Simulation summary

compound	space group	system	functional	remark	result
Ag12CuIn3	P4/mmm, #123	-	N12	doubtful: it includes the strain energy of another functional's geometry	E_f 0.0 eV/atom
SmIn2O4Cl	P4/mmm, #123	-	hybrid DFT (HSE06)	-	near-Fermi-level density of states (DOS, window half-width ≈ 0.2 eV) 0.281 states/eV per atom; spin polarization near E_F 98.48 %; largest on-site spin moment 4.976 μB
Rh8Cu	I4/mmm	at 12 GPa	PET-MAD-S 1.6 (machine-learned potential)	-	cell volume per atom 13 Å³ per atom
Cd3PbS3Se	Amm2, #38	-	hybrid DFT (HSE06)	-	calculated E_g (direct) 2.455 eV; directional harmonic mean hole mass ⟨1/m_h*⟩⁻¹ 0.865 m0; median of the optical transition energies 5.981 eV
BaPb2Te3	P-3m1, #164	-1% biaxial strain in the (0001) plane	GLLB-SC	-	directional harmonic mean hole mass ⟨1/m_h*⟩⁻¹ 0.333 m0
Ca5MgTe5S	Cm, #8	-	r²SCANh	-	calculated band gap 2.5 eV
CoPS	Pca21, #29	-	DFT (r2SCAN)	-	cell volume per atom 13 Å³ per atom
Fe8Hg	I4/mmm, #139	-	PET-OMat-S (machine-learned potential)	-	E_f 0.2 eV/atom
Pt2PbGa2	P63/mmc, #194	-	vdW-DF3-opt1	-	near-Fermi-level density of states (DOS, window half-width ≈ 0.2 eV) 0.367 states/eV per atom
Ru7Ni	Fm-3m, #225	-	SevenNet-0 (machine-learned potential)	without LO-TO splitting	highest Γ-point phonon frequency 240 cm-1
MgCu2F12	P-4m2, #115	-	SevenNet-l3i5+D3(BJ) (machine-learned potential)	-	lowest zone-center optical phonon frequency (negative if imaginary) -93.74 cm-1
Zr10CrW	P-1, #2	+1.6% biaxial strain in the (001) plane, other dimensions held	DFT (r2SCAN)	-	average nearest-neighbor distance 2.859 angstrom; minimum first-shell distance around Zr 2.744 angstrom
In4Se3S	P3m1, #156	-	PET-OMat-S+D3(BJ) (machine-learned potential)	-	E_f -0.5 eV/atom
LaOs2Hg2C	P4/mmm, #123	on the lattice of LaOs2Zn2C	DFT (LDA)	-	near-Fermi-level density of states (DOS, window half-width ≈ 0.2 eV) 0.479 states/eV per atom
Nb2Fe7	Fmmm, #69	-	DFT-PBEsol	doubtful	near-Fermi-level density of states (DOS, window half-width ≈ 0.2 eV) 1.015 states/eV per atom
full-Heusler VCo2Si	-	-	HSE12s	-	magnetization M 0.8 Bohr magnetons per atom